Simulation summary

Q: What does optB86b-vdW give for rhombohedral SnTa₂Se₄ [#166]?
A: The total magnetic moment per atom is 0.0 μB/atom.

Q: What does DFT (r2SCAN) give for γ'-MoC [P63/mmc]?
A: The total magnetic moment per atom is 0.0 μB/atom.

Task: estimate the r²SCAN+rVV10 result for tetragonal La₃Pd₇Au₂ [#123].
Answer: total magnetic moment per atom 0.0 μB/atom

Q: What does DFT-PBEsol give for tetragonal TaGeAs [#129]?
A: The total magnetic moment per atom is 0.0 μB/atom.

Task: estimate the r²SCAN+U result for orthorhombic GaVO₄ [#31].
Answer: total magnetic moment per atom 0.0 μB/atom

Task: estimate the vdW-DF3-opt2 result for rhombohedral Pb₃As₂ [#166].
Answer: total magnetic moment per atom 0.0 μB/atom

Task: estimate the DFT (r2SCAN) result for NiHg [Pm-3m].
Answer: total magnetic moment per atom 0.0 μB/atom

Task: estimate the r²SCAN+rVV10 result for Cu2ZnGe5P8 [I-4m2].
Answer: total magnetic moment per atom 0.0 μB/atom

Task: estimate the r²SCAN+rVV10 result for Ca(OH)Br [P63mc].
Answer: total magnetic moment per atom 0.0 μB/atom

Task: estimate the DFT (r2SCAN) result for tetragonal Er₄Al [#139] (remark: 4f moments left out).
Answer: total magnetic moment per atom 0.0 μB/atom

Task: estimate the r²SCANh result for cubic In₂Po₂O₇ [#227].
Answer: total magnetic moment per atom 0.0 μB/atom

Q: What does DFT (r2SCAN) give for tetragonal Li₂CuSi₂ [#141]?
A: The total magnetic moment per atom is 0.0 μB/atom.

Q: What does r²SCAN+U give for rhombohedral Ni₅Ti₃O₁₂ [#146] (remark: the magnetic order is undecided)?
A: The total magnetic moment per atom is 0.2 μB/atom.

Q: What does DFT (r2SCAN) give for tetragonal Rb₄CaP [#129]?
A: The total magnetic moment per atom is 0.0 μB/atom.

Q: What does DFT (r2SCAN) give for BONH2 [P212121]?
A: The total magnetic moment per atom is 0.0 μB/atom.

Q: What does DFT (r2SCAN) give for orthorhombic Sc₂Mg₃Ni₂Cu₃Sb₅ [#44]?
A: The total magnetic moment per atom is 0.0 μB/atom.